Calculated properties

| compound | space group | system | functional | remark | result |
|---|---|---|---|---|---|
| Fe5 Pd7 (100) surface | C2/m, no. 12 | 19.8 Å slab | DFT-LDA | doubtful: it includes the strain energy of another functional's geometry | surface energy 2.67 J/m2 |
| Ag4 Bi1 Mg4 Sb3 | I4mm, no. 107 | - | WC | - | density of states within about 0.4 eV of the Fermi level 0.189 states/eV per atom |
| Al1 O1 Zr3 | Cmcm, no. 63 | - | r2SCAN meta-GGA | - | density of states within about 0.4 eV of the Fermi level 0.546 states/eV per atom |
| Rh4 Sc3 Te4 Y1 | P4̄3m, no. 215 | - | HSE06 hybrid DFT | - | volume 21.0 Å³/atom |
| KGeNO | Pca21 | (100) surface, 14.4 Å film | HSE06 hybrid DFT | - | electron affinity 1.75 eV |
| Bi1 Ga1 Pt2 Zr2 (110) surface | I4̄2d, no. 122 | 6.7 Å slab | MS0 | - | theoretical band gap 0.00 eV |
| Ga2 In1 La4 (101̄1) surface | R3̄m, no. 166 | 8.9 Å slab | DFT (PBEsol) | - | work function 2.99 eV |
| Co1 Cu7 | I4/mmm, no. 139 | neutral Co antisite on the Cu site (Co_Cu) (site 3 of 3), 32 atoms/cell | DFT (PBEsol) | doubtful | mean outward shift of the defect site's first shell of neighbours -0.011 Å; largest shift of a host atom 0.074 Å |